Simulation summary

MoRu$_{5}$Ga$_{4}$ (P4/mmm, no. 123)
functional: r²SCAN
elastic constant (C11): 313 GPa
elastic constant (C12): 187 GPa
elastic constant (C13): 201 GPa
elastic constant (C33): 337 GPa
elastic constant (C44): 124 GPa
elastic constant (C66): 134 GPa

Y2CoRu3Si4 (P-4m2)
functional: r²SCAN
colour CIELAB (L*): 74
colour CIELAB (a*): -3
colour CIELAB (b*): 4
colour CIELAB (C*): 5

HfMn$_{2}$Pt$_{9}$ (P4/mmm, no. 123)
functional: r²SCAN
electrons per atom (filled shells, Hf 5d): 2.9
band centre from the Fermi level (filled shells, Hf 5d): -3.91 eV
electrons per atom (filled shells, Mn 3d): 5.5
band centre from the Fermi level (filled shells, Mn 3d): -2.89 eV
electrons per atom (filled shells, Pt 5d): 9.0
band centre from the Fermi level (filled shells, Pt 5d): -3.51 eV

CaPtIrO$_{6}$ (P$\bar{3}$1c, no. 163)
functional: r²SCAN
mean spins with what they induce (Ir): 3 μB

BaAuIn$_{2}$Ge (I4mm, no. 107)
functional: r²SCAN
volume: 26.0 Å³ per atom

ZrRh$_{6}$Zn$_{5}$ (Cmmm, no. 65)
functional: r²SCAN
formation energy: -0.60 eV per atom

SrMgRhCu (R3m, no. 160)
functional: r²SCAN
bulk modulus: 51 GPa

SrHfS$_{3}$ (C2/m, no. 12)
functional: r²SCAN+rVV10
mean Bader basin volume (Sr): 18.5 Å³
mean Bader basin volume (Hf): 12.3 Å³
mean Bader basin volume (S): 29.9 Å³

NbCu$_{2}$Zn (P4/mmm, no. 123)
functional: r²SCAN
width of hyperbolic range: 0.00 eV
mean interband ε2 from 800 to 2500 nm: 30

W$_{3}$MoTe$_{2}$Se$_{6}$ (P$\bar{6}$m2, no. 187)
functional: r²SCAN+rVV10
elastic constant (C11): 184 GPa
elastic constant (C12): 39.6 GPa
elastic constant (C13): 11.1 GPa
elastic constant (C33): 47.6 GPa
elastic constant (C44): 16.4 GPa

Cs$_{2}$Ca(CO$_{3}$)$_{2}$ (R$\bar{3}$m, no. 166)
functional: r²SCAN
quadrupole coupling size (O): 7.81 MHz
highest NQR line (O): 2.07 MHz

HfTiBiAs (P$\bar{6}$m2, no. 187)
functional: r²SCAN
volume: 21.2 Å³ per atom

Heusler AgAuZn$_{2}$
functional: r²SCAN
shear modulus: 26.9 GPa
Young's modulus: 75.3 GPa
Poisson ratio: 0.40
density: 11.7 g/cm³
hydrostatic bulk modulus: 124 GPa
universal anisotropy index: 8.2

La$_{4}$TeS$_{3}$ (P6$_{3}$/mmc, no. 194)
functional: r²SCAN+rVV10
formation energy: -2.30 eV per atom

Sr$_{2}$Zn$_{3}$AlSi$_{4}$ (P$\bar{4}$m2, no. 115)
functional: r²SCAN
wavelength (dip in reflectance): 650 nm
reflectance (dip in reflectance): 46 %

Ca2AlSi3 (Imm2)
functional: r²SCAN
states at the Fermi level per eV per atom of its element (Ca 3d): 0.26
states at the Fermi level per eV per atom of its element (Al 3p): 0.23
states at the Fermi level per eV per atom of its element (Si 3p): 0.21

ScAuAl$_{2}$ (Cmcm, no. 63)
functional: r²SCAN
states at Fermi level with spin-orbit coupling: 0.32 per eV per atom

Na$_{3}$Ca$_{2}$PaO$_{6}$ (C2/m, no. 12)
functional: r²SCAN
nearest neighbours (Pa–O): 2.18 Å
nearest neighbours (Ca–O): 2.36 Å
nearest neighbours (Na–O): 2.46 Å

AlNb4Te8 (R3m)
functional: r²SCAN+rVV10
elastic constant (C11): 102 GPa
elastic constant (C12): 46.3 GPa
elastic constant (C13): 36.4 GPa
elastic constant (C33): 112 GPa
elastic constant (C44): 25.5 GPa
elastic constant (C14): -4.8 GPa

Cu3Zn (Pm-3m)
functional: r²SCAN
interband ε2 (0.5 eV): 33
interband ε2 (0.75 eV): 9.1
interband ε2 (1 eV): 4.4
interband ε2 (1.25 eV): 2.7
interband ε2 (1.5 eV): 2.1
interband ε2 (2 eV): 3.3

Rb$_{2}$SrU$_{2}$O$_{7}$ (I4/mmm, no. 139)
functional: r²SCAN+U
largest spin moment within a sphere: 0.85 μB

Ba$_{2}$CdAsP (Cmc2$_{1}$, no. 36)
functional: r²SCAN+rVV10 shifted to the HSE06 gap
refractive index at 589 nm (along a): 3.72
refractive index at 589 nm (along b): 3.58
refractive index at 589 nm (along c): 3.67

Ni2IrSn4 (C2/m)
functional: r²SCAN
interband ε2 (0.5 eV): 53
interband ε2 (0.75 eV): 30
interband ε2 (1 eV): 24
interband ε2 (1.25 eV): 21
interband ε2 (1.5 eV): 19
interband ε2 (2 eV): 20

ScHfPd3 (C2/m)
functional: r²SCAN
unscreened plasma energy of free electrons: 3.59 eV
least unscreened plasma energy over polarisations: 3.14 eV
lowest plasmon: 10.48 eV
sunlight absorbed by an opaque piece: 49 %
daylight through a 10 nm film: 37 %
width of hyperbolic range: 0.00 eV